DFT results

Within r²SCAN, chalcopyrite-type CuFeSe₂ (remark: without scattering by spins) is found to have a κL along a at room temperature (BTE, r2SCAN) of 7.69 W/(m·K), a phonon thermal conductivity along b at room temperature from r²SCAN Boltzmann transport calculations of 7.69 W/(m·K), a c-axis lattice thermal conductivity at room temperature from the Boltzmann transport equation with r2SCAN of 7.90 W/(m·K), a directionally averaged lattice thermal conductivity κl at room temperature for a monoisotopic composition (Peierls–Boltzmann equation, r2SCAN) of 7.83 W/(m·K) and a κL along the highest-κ direction at room temperature (r2SCAN, BTE) of 7.90 W/(m·K). Within r²SCAN, CsVN2 (C2/c) is found to have a κL along a at room temperature (BTE, r2SCAN) of 4.59 W/(m·K), a phonon thermal conductivity along b at room temperature from r²SCAN Boltzmann transport calculations of 1.02 W/(m·K), a c-axis lattice thermal conductivity at room temperature from the Boltzmann transport equation with r2SCAN of 30.29 W/(m·K), a phonon mean free path at 50% cumulative lattice thermal conductivity at room temperature (BTE, r2SCAN) of 19.2 nm, a directionally averaged lattice thermal conductivity κl at room temperature for a monoisotopic composition (Peierls–Boltzmann equation, r2SCAN) of 10.79 W/(m·K) and a four-phonon scattering rate of heat-carrying phonons normalized to their total rate at room temperature (Boltzmann equation, r2SCAN functional) of 21.3 %. monoclinic W₇MoTe₁₆ (#6) was studied in r2SCAN+rVV10 (remark: without scattering by electrons; metallic, and in good metals electrons carry most of the heat; the lattice part leaves out scattering by electrons, so may be too high), where its κL along a at room temperature (BTE, r2SCAN) equals 14.26 W/(m·K), its phonon thermal conductivity along b at room temperature from r²SCAN Boltzmann transport calculations equals 11.33 W/(m·K), its c-axis lattice thermal conductivity at room temperature from the Boltzmann transport equation with r2SCAN equals 0.86 W/(m·K), its directionally averaged lattice thermal conductivity κl at room temperature for a monoisotopic composition (Peierls–Boltzmann equation, r2SCAN) equals 9.00 W/(m·K) and its κL along the highest-κ direction at room temperature (r2SCAN, BTE) equals 14.26 W/(m·K). Within r²SCAN, monoclinic Ga₂Si₂O₇ (#14) is found to have a κL along a at room temperature (BTE, r2SCAN) of 10.68 W/(m·K), a phonon thermal conductivity along b at room temperature from r²SCAN Boltzmann transport calculations of 10.44 W/(m·K), a c-axis lattice thermal conductivity at room temperature from the Boltzmann transport equation with r2SCAN of 8.98 W/(m·K), a phonon mean free path at 50% cumulative lattice thermal conductivity at room temperature (BTE, r2SCAN) of 75.1 nm, a directionally averaged lattice thermal conductivity κl at room temperature for a monoisotopic composition (Peierls–Boltzmann equation, r2SCAN) of 10.24 W/(m·K) and a four-phonon scattering rate of heat-carrying phonons normalized to their total rate at room temperature (Boltzmann equation, r2SCAN functional) of 6.3 %. orthorhombic Mg₂PbAs₂ (#62) was studied in r2SCAN+rVV10, where its κL along a at room temperature (BTE, r2SCAN) equals 1.09 W/(m·K), its phonon thermal conductivity along b at room temperature from r²SCAN Boltzmann transport calculations equals 2.53 W/(m·K), its c-axis lattice thermal conductivity at room temperature from the Boltzmann transport equation with r2SCAN equals 1.33 W/(m·K), its phonon mean free path at 50% cumulative lattice thermal conductivity at room temperature (BTE, r2SCAN) equals 21.8 nm, its directionally averaged lattice thermal conductivity κl at room temperature for a monoisotopic composition (Peierls–Boltzmann equation, r2SCAN) equals 1.66 W/(m·K) and its four-phonon scattering rate of heat-carrying phonons normalized to their total rate at room temperature (Boltzmann equation, r2SCAN functional) equals 8.0 %. Within r²SCAN, hexagonal RbTe₂O₆ (#186) is found to have a κL along a at room temperature (BTE, r2SCAN) of 1.45 W/(m·K), a phonon thermal conductivity along b at room temperature from r²SCAN Boltzmann transport calculations of 1.45 W/(m·K), a c-axis lattice thermal conductivity at room temperature from the Boltzmann transport equation with r2SCAN of 0.67 W/(m·K), a phonon mean free path at 50% cumulative lattice thermal conductivity at room temperature (BTE, r2SCAN) of 3.9 nm, a directionally averaged lattice thermal conductivity κl at room temperature for a monoisotopic composition (Peierls–Boltzmann equation, r2SCAN) of 1.21 W/(m·K) and a four-phonon scattering rate of heat-carrying phonons normalized to their total rate at room temperature (Boltzmann equation, r2SCAN functional) of 20.9 %. Mg2SeS (Pna21) was studied in r²SCAN, where its κL along a at room temperature (BTE, r2SCAN) equals 11.09 W/(m·K), its phonon thermal conductivity along b at room temperature from r²SCAN Boltzmann transport calculations equals 10.77 W/(m·K), its c-axis lattice thermal conductivity at room temperature from the Boltzmann transport equation with r2SCAN equals 12.13 W/(m·K), its phonon mean free path at 50% cumulative lattice thermal conductivity at room temperature (BTE, r2SCAN) equals 110.4 nm, its directionally averaged lattice thermal conductivity κl at room temperature for a monoisotopic composition (Peierls–Boltzmann equation, r2SCAN) equals 11.89 W/(m·K) and its four-phonon scattering rate of heat-carrying phonons normalized to their total rate at room temperature (Boltzmann equation, r2SCAN functional) equals 9.2 %. Within r²SCAN, tetragonal Ga₂MoO₆ (#136) is found to have a κL along a at room temperature (BTE, r2SCAN) of 5.03 W/(m·K), a phonon thermal conductivity along b at room temperature from r²SCAN Boltzmann transport calculations of 5.03 W/(m·K), a c-axis lattice thermal conductivity at room temperature from the Boltzmann transport equation with r2SCAN of 4.23 W/(m·K), a phonon mean free path at 50% cumulative lattice thermal conductivity at room temperature (BTE, r2SCAN) of 6.4 nm, a directionally averaged lattice thermal conductivity κl at room temperature for a monoisotopic composition (Peierls–Boltzmann equation, r2SCAN) of 4.79 W/(m·K) and a four-phonon scattering rate of heat-carrying phonons normalized to their total rate at room temperature (Boltzmann equation, r2SCAN functional) of 9.7 %.